monoclinic Rb₂CdU₂Se₆ (C2/m) by r2SCAN+rVV10 -> transport spin polarization P_t 100 %
monoclinic PbZr(PO₄)₂ (C2/m) by r²SCAN -> formation energy per atom -2.65 eV per atom
CsCd2Zn2As3 (P4mm) by r2SCAN+rVV10 -> volume 25.0 Å³ per atom
rhombohedral Tl₂HgPaI₆ (R3) by r2SCAN+rVV10 shifted to the HSE06 gap -> n(E ⊥ c) at 589 nm 2.03, real part of the refractive index for E ∥ c at 589 nm 2.09
Ag3VO4 (C2/c) by r²SCAN -> valence-band hole effective mass at an angle of 28° to the reciprocal axis c* 0.74 m₀, hole mass along the b-axis 2.5 m₀, valence-band hole effective mass at an angle of 28° to a 3.0 m₀
monoclinic Hf₂CuAs (P2₁/m) by r²SCAN -> plasma frequency ω_p 3.98 eV, rms band velocity at the Fermi level 4.54 ×10⁵ m/s, electrical resistivity times electron MFP 14.5 ×10⁻¹⁶ Ω m², smallest intraband plasma frequency 2.61 eV, highest plasma frequency ω_p in any direction 5.51 eV, ρ_0λ along the best axis 7.44 ×10⁻¹⁶ Ω m²
MgZnF4 (Pnc2) by r²SCAN -> average QTAIM atomic volume of Mg 4.5 Å³, average QTAIM atomic volume of Zn 8.6 Å³, average QTAIM atomic volume of F 13.3 Å³
hexagonal WCo (P6₃/mmc) by r²SCAN -> W 5d partial density of states at the Fermi level per eV per W atom 0.44, Co 3d partial density of states at the Fermi level per eV per Co atom 0.58
orthorhombic La₄Au₂N (Cmce) by r²SCAN -> formation energy per atom -0.95 eV per atom
monoclinic BaCaGeSe₄ (P2₁/m) by r2SCAN+rVV10 shifted to the HSE06 gap -> theoretical excess of the optical onset over the energy gap 0.18 eV, photon energy at which the direct absorption coefficient reaches 10 μm⁻¹ 3.39 eV, direct contribution to the absorption coefficient at 589 nm 0.00 per μm, ideal PCE at 0.5 μm absorber thickness (direct transitions only) 9.1 %
tetragonal Zr₂CoRu (P4/mmm) by r²SCAN -> magnetic moment at the Zr site -0.11 μ_B, magnetic moment at the Co site 1.52 μ_B, magnetic moment at the Ru site 0.15 μ_B
Sr4Ta3VO12 (Im-3m) by r2SCAN+U -> density of states at the Fermi level 0.13 per eV per atom
monoclinic CrV₂Se₆ (C2/m) by r2SCAN+rVV10 -> theoretical E_gap 0.00 eV
hexagonal MnTa₃S₆ (P6₃22) by r²SCAN -> shear modulus G 55.4 GPa, Young's modulus 135 GPa, Poisson's ratio ν 0.22, mass density 7.16 g/cm3, hydrostatic bulk modulus 74.3 GPa, elastic anisotropy (universal index) 0.87
tetragonal Sc₂ZrIn₃ (P4/mmm) by r²SCAN -> volume 22.1 Å³ per atom
monoclinic BaBiCr₂O₈ (C2/m) by r2SCAN+U -> mass density 4.51 g/cm3